Simulation summary

1. Hf₃TaO in No. 221: r2SCAN meta-GGA (remark: the crystal is unstable) −ΔE for reaction with Mg(s) 1.19 eV per Mg atom
2. Zr₅Si₃O in No. 193: r2SCAN meta-GGA (remark: the crystal is unstable) −ΔE for reaction with Mg(s) 0.66 eV per Mg atom
3. Ta₄Ni₂O in No. 227: r2SCAN meta-GGA (remark: the crystal is unstable) −ΔE for reaction with Mg(s) 3.30 eV per Mg atom